Computed values

At the DFT (LDA) level, a neutral Al-site vacancy (V<sub>Al</sub>) (next to 6 Al, 2 Ru and 4 W) in W<sub>2</sub>RuCuAl<sub>4</sub> [Pmm2, no. 25] (supercell of 32 atoms) shows a density of states within about 0.4 eV of the Fermi level of 0.518 states/eV per atom.

According to DFT (LDA), Cd at the Ge position (Cd<sub>Ge</sub>) in β-molybdenum digermanide (5.56% Cd substitution) has a density of states within about 0.4 eV of the Fermi level of 0.334 states/eV per atom.

At the DFT (r2SCAN) level, Al at the Si position (Al<sub>Si</sub>) (next to 10 Mo) in WMo<sub>9</sub>Ge<sub>4</sub>Si<sub>2</sub> [P1, no. 1] (substituted fraction x = 1/4) shows a density of states within about 0.4 eV of the Fermi level of 0.576 states/eV per atom.

According to optB88-vdW, neutral antisite Se on the S sublattice (next to 3 Ta) in HfTaS₂Se₂ [P3m1, no. 156] (cell size N_atoms = 24) has a density of states within about 0.4 eV of the Fermi level of 0.345 states/eV per atom.

At the SOGGA11 level, Sc<sub>3</sub>ZrGe<sub>2</sub>C<sub>2</sub> [P3m1, no. 156] shows a density of states within about 0.4 eV of the Fermi level of 0.285 states/eV per atom.

According to hybrid DFT (HSE06), Lu substituting for Pt (next to 10 Pt and 2 Ti) in TiPt8 [I4/mmm] (1 in 24) has a density of states within about 0.4 eV of the Fermi level of 0.570 states/eV per atom.

At the DFT (r2SCAN) level, BaCrS<sub>3</sub> [P6<sub>3</sub>/mmc, no. 194] shows a density of states within about 0.4 eV of the Fermi level of 0.662 states/eV per atom, a spin polarisation near the Fermi level of 63.47 % and a largest spin moment on one atom of 2.320 μB.

According to hybrid DFT (HSE06), La<sub>2</sub>Pd<sub>4</sub>As<sub>3</sub>P [P-4m2, no. 115] has a density of states within about 0.4 eV of the Fermi level of 0.277 states/eV per atom.